transition-state theory on r²SCAN+rVV10 gives the etch step (*O)2SiF2 + HF(g) → (*O)SiF3 + *OH (HF breaking the Si-O back bond; once the site has reacted with 1 HF) on α-cristobalite SiO2(101) with 4.9 single silanols per nm² (1.63 nm² cell) (remark: this method missed its lab check on barriers; a higher saddle may lie on the way) a log10 r (r in s⁻¹ per free site) from the gas phase at 1 Torr, 250 °C of -4.8, a log10 r (r in s⁻¹ per free site) from the gas phase at 1 Torr, 600 °C of -2.1, a log10(k/s⁻¹) from the adsorbed state at 25 °C of -10.0, a log10(k/s⁻¹) from the adsorbed state at 250 °C of -0.6 and a log10(k/s⁻¹) from the adsorbed state at 600 °C of 4.4.

transition-state theory on HSE06-D3(BJ)//r²SCAN+rVV10 with a ωB97M-V cluster correction gives the etch step Cl2(g) → Cl (held as an anion, near the surface but with no covalent bond to it) + Cl (on the site's own Si and its neighbour Si), with the surface's Si-Si (the named bond) parted (the first reaction of Cl2 near the Si-Si dimer bond of (*Si)2(*SiCl)SiCl) on dimer-reconstructed Si(100)-(2×1) surface with each dimer atom capped by one Cl (1.18 nm² supercell) (remark: r2SCAN+rVV10 missed its lab check on barriers; another bond may react more easily) a log10 r (r in s⁻¹ per free site) from the gas phase at 1 Torr, 25 °C of -11.8, a log10 r (r in s⁻¹ per free site) from the gas phase at 1 Torr, 250 °C of -5.7, a log10 r (r in s⁻¹ per free site) from the gas phase at 1 Torr, 600 °C of -2.3, a log10(k/s⁻¹) from the adsorbed state at 25 °C of -4.9 and a log10(k/s⁻¹) from the adsorbed state at 250 °C of 2.1.